One NO molecule in organosilicate glass (SiCOH) with CH3/Si = 1 (Si22C22O33H66 model) (at rest in the lowest-energy site of one cell, centered 1.07 Å from the nearest atom of the pristine glass, shortest contact O–H 2.72 Å) was studied in r2SCAN+rVV10 (remark: the glass is a bond-switching model; the search can miss sites where the gas takes an electron or reacts), where its net charge of the molecule from Bader analysis equals -0.02 e, its fraction of the free-molecule spin retained on the molecule equals 0.99, its intramolecular bond distance equals 1.166 angstrom, its largest single-atom displacement of the glass network equals 3.33 angstrom and its deformation energy of the glass equals 0.04 eV.

One NH3 molecule in silicon-rich a-SiN:H ([H] = 13 at.%, cell composition Si52N56H16) (single-cell bottleneck, center-to-nearest-atom distance 1.72 Å in the pristine glass, closest approach 1.77 Å between N and Si, evaluated at the transition state) was studied in r2SCAN+rVV10 (remark: the glass is a bond-switching model; bonds of the glass change; for the intact gas, which may also react with the glass; the gas reacts beyond the saddle; a lower path may be missing), where its net charge of the molecule from Bader analysis equals -0.12 e, its maximum intramolecular bond length d_max equals 1.024 angstrom, its largest single-atom displacement of the glass network equals 0.40 angstrom and its deformation energy of the glass equals 2.25 eV.

One N2 molecule in amorphous TiO2 (at one cell's lowest site, centred 2.24 Å from the nearest atom of the undisturbed glass, closest contact N to Ti 2.36 Å, at rest) was studied in r2SCAN+rVV10 (remark: a learned potential made the glass; bonds of the glass change), where its net charge of the molecule from Bader analysis equals -0.08 e, its intramolecular bond distance equals 1.110 angstrom, its largest single-atom displacement of the glass network equals 0.51 angstrom, its deformation energy of the glass equals 0.62 eV and its residual deformation energy of the host after guest removal equals 0.07 eV.

One Cl2 molecule in GeSe2 in non-crystalline form (at rest in the lowest-energy site of one cell, centered 2.97 Å from the nearest atom of the pristine glass, shortest contact Cl–Se 2.90 Å) was studied in r2SCAN+rVV10 (remark: a learned potential made the glass; for the intact gas, which may also react with the glass), where its net charge of the molecule from Bader analysis equals -0.21 e, its intramolecular bond distance equals 2.068 angstrom, its largest single-atom displacement of the glass network equals 0.42 angstrom and its deformation energy of the glass equals 0.21 eV.